the reaction HCOOH* → COOH* + H* on Ir(111) precovered with 2.9 CH2CHCH2 per nm², 1.03 nm² cell by harmonic transition-state theory on RPBE//rev-vdW-DF2 (remark: any barrier to entering the layer is left out) → log10 of the reaction probability per collision from the gas (300 °C, if the layer doesn't block it) -16.9
the reaction SiH4* → SiH3* + H* on Si-terminated tetragonal MoSi2(112) precovered with 4.8 Cl per nm², 1.24 nm² cell by harmonic transition-state theory on rev-vdW-DF2 (remark: this method missed its lab check on clean surfaces' barriers; the saddle has no imaginary mode on a rigid slab; any barrier to entering the layer is left out) → log10 of the reaction probability per collision from the gas (300 °C, if the layer doesn't block it) -3.5
reaction CH3CH2OH* → CH3CHOH* + H* on Ru(0001) precovered with 1.3 COD per nm², 1.59 nm² cell, cod: 1,5-cyclooctadiene by harmonic transition-state theory on rev-vdW-DF2 (remark: this method missed its lab check on clean surfaces' barriers; any barrier to entering the layer is left out) → log10 of the reaction probability per collision from the gas (300 °C, if the layer doesn't block it) -3.9
SiHCl3* → SiCl3* + H* step on IrSi(011) with Si termination, axes b < a < c, and 5.1 F per nm² preadsorbed, 1.57 nm² cell by harmonic transition-state theory on rev-vdW-DF2 (remark: this method missed its lab check on clean surfaces' barriers; any barrier to entering the layer is left out; may be too fast, as any rise to the separated fragments isn't counted) → log10 of the reaction probability per collision from the gas (300 °C, if the layer doesn't block it) -3.4
SiH3N(CH3)2* → SiH2N(CH3)2* + H* on NiSi2(111), Si-terminated, 7.8 CO nm⁻² precoverage, 1.15 nm² cell by harmonic transition-state theory on optB88-vdW//rev-vdW-DF2 (remark: the same calculation in rev-vdW-DF2 missed its lab check on clean surfaces' barriers; the layer has a lower arrangement that the search missed; the layer is metastable; any barrier to entering the layer is left out; may be too fast, as any rise to the separated fragments isn't counted) → log10 of the reaction probability per collision from the gas (300 °C, if the layer doesn't block it) -5.3
reaction Ru(EtCp)2* → Ru(cyclo[C(CHCH3)CHCHCHCH])(EtCp)* + H* on Al-terminated RuAl(100) precovered with 4.3 C2H5 per nm², 1.61 nm² cell by harmonic transition-state theory on RPBE//rev-vdW-DF2 (remark: may be too fast, as any rise to the separated fragments isn't counted) → log10 of the reaction probability per collision from the gas (300 °C, if the layer doesn't block it) -38.1
the reaction RuCl2(CO)3* → RuCl(CO)3* + Cl* on Ru/Si-terminated CsCl-type RuSi(110) precovered with 5.1 Cl per nm², 0.97 nm² cell by harmonic transition-state theory on optB88-vdW//rev-vdW-DF2 (remark: the same calculation in rev-vdW-DF2 missed its lab check on clean surfaces' barriers; the surface itself rearranges; the layer rearranges into a higher form than its reference, and a lower one may exist; may be too fast, as any rise to the separated fragments isn't counted) → log10 of the reaction probability per collision from the gas (300 °C, if the layer doesn't block it) 0.0
reaction Mo(CH2CHCH2)Cp(CO)2* → MoCp(CO)2* + CH2CHCH2* on Mo(110) precovered with 11.4 O per nm², 1.75 nm² cell by harmonic transition-state theory on r²SCAN+rVV10//rev-vdW-DF2 (remark: the same calculation in rev-vdW-DF2 missed its lab check on clean surfaces' barriers; the layer has a lower arrangement that the search missed; the layer rearranges into a higher form than its reference, and a lower one may exist; may be too fast, as any rise to the separated fragments isn't counted) → log10 of the reaction probability per collision from the gas (300 °C, if the layer doesn't block it) 0.0
the reaction Rh(EtCp)(chd)* → Rh(cyclo[C(CHCH3)CHCHCHCH])(chd)* + H* on Rh(211) precovered with 7.9 O per nm², 1.78 nm² cell, chd: 1,3-cyclohexadiene by harmonic transition-state theory on r²SCAN+rVV10//rev-vdW-DF2 (remark: the same calculation in rev-vdW-DF2 missed its lab check on clean surfaces' barriers; the layer rearranges into a higher form than its reference, and a lower one may exist; the slab's lower magnetic state isn't used; may be too fast, as any rise to the separated fragments isn't counted) → log10 of the reaction probability per collision from the gas (300 °C, if the layer doesn't block it) 0.0
the reaction SiCl4* → SiCl3* + Cl* on Si-terminated tetragonal WSi2(112) precovered with 9.6 CO per nm², 1.24 nm² cell by harmonic transition-state theory on optB88-vdW//rev-vdW-DF2 (remark: the same calculation in rev-vdW-DF2 missed its lab check on clean surfaces' barriers; the layer has a lower arrangement that the search missed; the barrier may be too high, as the path starts above the reactants' lowest state; the surface itself rearranges; counts from the reactant's rearranged layer; the top may be too high, as its layer is in a higher form than the reactant's; the search may have missed a lower arrangement of the layer; may include a further rebuilding of the surface; the layer is metastable; the barrier may be too low, as DFT didn't follow the whole path; may be too fast, as any rise to the separated fragments isn't counted) → log10 of the reaction probability per collision from the gas (300 °C, if the layer doesn't block it) -12.3
reaction Co(tmeda)Cl2* → Co(CH3N(CH2)CH2CH2N(CH3)CH3)Cl2* + H* on Co/Si-terminated CoSi(100) precovered with 14.1 Si per nm², 1.56 nm² cell, tmeda: tetramethylethylenediamine by harmonic transition-state theory on optB88-vdW//rev-vdW-DF2 (remark: the same calculation in rev-vdW-DF2 missed its lab check on clean surfaces' barriers; the surface itself rearranges; may be too fast, as any rise to the separated fragments isn't counted) → log10 of the reaction probability per collision from the gas (300 °C) -0.2
Co(CH2CHCH2)(CO)3* → Co(CH2CHCH)(CO)3* + H* step on CoSi2(111) with Si termination and 8.1 H per nm² preadsorbed, 1.49 nm² cell by harmonic transition-state theory on rev-vdW-DF2 (remark: this method missed its lab check on clean surfaces' barriers; the layer has a lower arrangement that the search missed; the barrier may be far too high, as the path may not begin at the reactant's lowest pose; any barrier to entering the layer is left out; may be too fast, as any rise to the separated fragments isn't counted) → log10 of the reaction probability per collision from the gas (300 °C, if the layer doesn't block it) -2.3
decomposition of NbBr5* to NbBr4* + Br* over silicon-terminated NbSi2(10-12) with preadsorbed iodine (5.2 atoms/nm²), 1.53 nm² cell by harmonic transition-state theory on optB88-vdW//rev-vdW-DF2 (remark: the same calculation in rev-vdW-DF2 missed its lab check on clean surfaces' barriers; the saddle has no imaginary mode on a rigid slab; the surface itself rearranges; the layer rearranges into a higher form than its reference, and a lower one may exist; may be too fast, as any rise to the separated fragments isn't counted) → log10 of the reaction probability per collision from the gas (300 °C, if the layer doesn't block it) -11.6
Al(CH3)2Cl(ads) → Al(CH3)Cl(ads) + CH3(ads) on Al3Sc(111) (Al/Sc termination, Al precoverage 16.4 nm⁻²), 1.16 nm² cell by harmonic transition-state theory on RPBE//rev-vdW-DF2 (remark: the saddle has no imaginary mode on a rigid slab; the surface itself rearranges; may be too fast, as any rise to the separated fragments isn't counted) → log10 of the reaction probability per collision from the gas (300 °C) -2.7
RhF6(ads) → RhF5(ads) + F(ads) on Si-terminated RhSi(011), MnP structure with axes b < a < c, at an H precoverage of 12.6 nm⁻², 1.58 nm² cell by harmonic transition-state theory on rev-vdW-DF2 (remark: this method missed its lab check on clean surfaces' barriers; any barrier to entering the layer is left out; may be too fast, as any rise to the separated fragments isn't counted) → log10 of the reaction probability per collision from the gas (300 °C, if the layer doesn't block it) 0.0
reaction H2* → 2 H* on Al-terminated γ-TiAl(110) precovered with 11.0 Cl per nm², 1.37 nm² cell by harmonic transition-state theory on optB88-vdW//rev-vdW-DF2 (remark: the same calculation in rev-vdW-DF2 missed its lab check on clean surfaces' barriers; the layer has a lower arrangement that the search missed; the barrier may be too high, as the path starts above the reactants' lowest state; the surface itself rearranges; counts from the reactant's rearranged layer; the top may be too high, as its layer is in a higher form than the reactant's; may include a further rebuilding of the surface; the layer is metastable; the saddle is mainly another motion than the bond's breaking) → log10 of the reaction probability per collision from the gas (300 °C, if the layer doesn't block it) -16.8
decomposition of Al(CH3)2Cl* to Al(CH3)Cl* + CH3* on F-covered Al/Ir-terminated IrAl(110) at 9.8 F/nm², 1.02 nm² cell by harmonic transition-state theory on r²SCAN+rVV10//rev-vdW-DF2 (remark: the same calculation in rev-vdW-DF2 missed its lab check on clean surfaces' barriers; the layer has a lower arrangement that the search missed; the barrier may be too high, as the path starts above the reactants' lowest state; the saddle has no imaginary mode on a rigid slab; the surface itself rearranges; the layer rearranges into a higher form than its reference, and a lower one may exist; the search may have missed a lower arrangement of the layer; may include a further rebuilding of the surface; an earlier saddle may be higher; may be too fast, as any rise to the separated fragments isn't counted; further bonds break past the saddle) → log10 of the reaction probability per collision from the gas (300 °C, if the layer doesn't block it) 0.0
reaction Al(CH3CH(CH2)CH3)3* → Al(CH3CH(CH2)CH3)2* + CH3CH(CH2)CH3* on Al/Ni-terminated NiAl(110) precovered with 1.8 CH3CH(CH2)CH3 per nm², 1.64 nm² cell by harmonic transition-state theory on rev-vdW-DF2 (remark: this method missed its lab check on clean surfaces' barriers; may be too fast, as any rise to the separated fragments isn't counted) → log10 of the reaction probability per collision from the gas (300 °C, if the layer doesn't block it) 0.0
reaction SiH3N(CH3)2* → N(CH3)2* + SiH3* on Ni/Si-terminated NiSi(111) precovered with 1.9 (EtCp) per nm², 1.54 nm² cell by harmonic transition-state theory on rev-vdW-DF2 (remark: this method missed its lab check on clean surfaces' barriers; any barrier to entering the layer is left out; may be too fast, as any rise to the separated fragments isn't counted) → log10 of the reaction probability per collision from the gas (300 °C, if the layer doesn't block it) -2.3
decomposition of SiHCl3* to SiHCl2* + Cl* over silicon-terminated TaSi2(10-12) with preadsorbed bromine (7.9 atoms/nm²), 1.53 nm² cell by harmonic transition-state theory on rev-vdW-DF2 (remark: this method missed its lab check on clean surfaces' barriers; the layer has a lower arrangement that the search missed; the surface itself rearranges; the layer rearranges into a higher form than its reference, and a lower one may exist; may include a further rebuilding of the surface; only an estimate, as no saddle converged) → log10 of the reaction probability per collision from the gas (300 °C, if the layer doesn't block it) -23.4
reaction Ti(N(CH3)2)3(Cp)* → Ti(N(CH3)2)3* + (Cp)* on Si-terminated C54-TiSi2(111) precovered with 7.7 CH3 per nm², 1.82 nm² cell by harmonic transition-state theory on rev-vdW-DF2 (remark: this method missed its lab check on clean surfaces' barriers; the surface itself rearranges; only an estimate, as no saddle converged; may be too fast, as any rise to the separated fragments isn't counted) → log10 of the reaction probability per collision from the gas (300 °C, if the layer doesn't block it) -19.1
the reaction Cu(P(CH3)3)(acac)* → Cu(P(CH3)3)* + acac* on Al-terminated θ-CuAl2(001) precovered with 2.7 CH3CH(CH2)CH3 per nm², 1.83 nm² cell, acac: acetylacetonate by harmonic transition-state theory on r²SCAN+rVV10//rev-vdW-DF2 (remark: the same calculation in rev-vdW-DF2 missed its lab check on clean surfaces' barriers; the layer rearranges into a higher form than its reference, and a lower one may exist; the search may have missed a lower arrangement of the layer; no saddle, as the path falls straight to the products; may be too fast, as any rise to the separated fragments isn't counted) → log10 of the reaction probability per collision from the gas (300 °C, if the layer doesn't block it) 0.0
TaI5* → TaI4* + I* step on Al3Ta(110) with Al termination and 5.7 I per nm² preadsorbed, 1.4 nm² cell by harmonic transition-state theory on optB88-vdW//rev-vdW-DF2 (remark: the same calculation in rev-vdW-DF2 missed its lab check on clean surfaces' barriers; the layer rearranges into a higher form than its reference, and a lower one may exist; any barrier to entering the layer is left out; no saddle was found on the path; may be too fast, as any rise to the separated fragments isn't counted) → log10 of the reaction probability per collision from the gas (300 °C, if the layer doesn't block it) -2.0